Within WC, a (101)-oriented CaCu$_4$Zn$_2$ surface (space group I4/mmm) (thickness t = 7.8 Å) (remark: doubtful: it includes the strain energy of another functional's geometry) is found to have a surface energy of 1.81 J/m2.
Within WC, the (10-10) surface of RhGe4 (space group P3121) (8.9 Å film) (remark: doubtful: it includes the strain energy of another functional's geometry) is found to have a surface energy of 1.20 J/m2.
Within r2SCAN+rVV10, a (001)-oriented Rh$_2$Zn surface (space group I4/mmm) (thickness t = 21.9 Å) (remark: doubtful: it includes the strain energy of another functional's geometry) is found to have a surface energy of 3.13 J/m2.
Within DFT (r2SCAN), a (11-20)-oriented NbAuSe$_2$ surface (space group P6$_3$/mmc) (thickness t = 8.5 Å) is found to have a surface energy of 0.94 J/m2.
Within vdW-DF, a (10-10)-oriented ScCuGe surface (space group P-62m) (thickness t = 22.3 Å) (remark: doubtful: it includes the strain energy of another functional's geometry) is found to have a surface energy of 1.62 J/m2.
Within DFT (r2SCAN), a (001)-oriented Hf$_2$NiC surface (space group Cmcm) (thickness t = 10.1 Å) is found to have a surface energy of 2.65 J/m2.
a (001)-oriented BiO$_2$ surface (space group C2/c) (thickness t = 11.9 Å) was studied in PBEsol+D3(BJ) (remark: doubtful: it includes the strain energy of another functional's geometry), where its surface energy equals 1.49 J/m2.
The (110) surface of Co5Ga4Al (space group P4/mmm) (8.0 Å film) was studied in hybrid DFT (HSE06) (remark: doubtful: it includes the strain energy of another functional's geometry), where its surface energy equals 1.91 J/m2.
The (101) surface of Y3Ru2In (space group P4/mmm) (9.8 Å film) was studied in DFT-PBEsol, where its surface energy equals 1.69 J/m2.
Within r2SCAN+SOC, a (101)-oriented TaMo$_3$ surface (space group P4/nmm) (thickness t = 9.2 Å) (remark: doubtful: it includes the strain energy of another functional's geometry) is found to have a surface energy of 3.57 J/m2.
a (110)-oriented TlCl surface (space group Fm-3m) (thickness t = 11.2 Å) was studied in DFT (r2SCAN), where its surface energy equals 0.20 J/m2.
Within DFT-PBEsol, a (11-20)-oriented AuSn$_2$Sb surface (space group R-3m) (thickness t = 4.2 Å) is found to have a surface energy of 0.51 J/m2.
Within DFT-PBEsol, a (100)-oriented LaZrCu surface (space group Cmcm) (thickness t = 10.1 Å) is found to have a surface energy of 1.22 J/m2.
Within hybrid DFT (HSE06), a (001)-oriented PtPd$_2$Cu surface (space group Cmcm) (thickness t = 9.6 Å) (remark: doubtful: it includes the strain energy of another functional's geometry) is found to have a surface energy of 1.57 J/m2.
Within SOGGA, a (100)-oriented Au$_5$Cu surface (space group Cmmm) (thickness t = 9.8 Å) (remark: doubtful: it includes the strain energy of another functional's geometry) is found to have a surface energy of 1.43 J/m2.
a (10-11)-oriented MgCrO$_3$ surface (space group R-3) (thickness t = 8.2 Å) was studied in DFT (r2SCAN), where its surface energy equals 1.38 J/m2.
Within DFT-PBEsol, a (010)-oriented ZrPdSn surface (space group Pnma) (thickness t = 4.5 Å) is found to have a surface energy of 1.39 J/m2.
a (010)-oriented In$_4$AlP$_2$Sb$_3$ surface (space group Cm) (thickness t = 8.7 Å) was studied in DFT-PBEsol, where its surface energy equals 0.49 J/m2.
Within PET-OMat-S (machine-learned potential), the (11-20) surface of InGa4P5 (space group R3m) (7.8 Å film) is found to have a surface energy of 0.65 J/m2.
Within DFT (r2SCAN), a (110)-oriented V$_9$Mo$_2$ surface (space group C2/m) (thickness t = 4.0 Å) is found to have a surface energy of 2.87 J/m2.
a (110)-oriented BeCN$_2$ surface (space group I-42d) (thickness t = 5.4 Å) was studied in DFT-PBEsol, where its surface energy equals 0.30 J/m2.
Within AM05, a (100)-oriented Na$_2$LiPSe$_4$ surface (space group I-4) (thickness t = 3.6 Å) (remark: doubtful: it includes the strain energy of another functional's geometry) is found to have a surface energy of 0.27 J/m2.
Within hybrid DFT (HSE06), a (100)-oriented Mg$_4$CuIn surface (space group C2/c) (thickness t = 7.6 Å) (remark: doubtful: it includes the strain energy of another functional's geometry) is found to have a surface energy of 0.87 J/m2.
Within hybrid DFT (HSE06), a (100)-oriented ZnSb$_2$ surface (space group P4$_3$2$_1$2) (thickness t = 8.9 Å) is found to have a surface energy of 0.47 J/m2.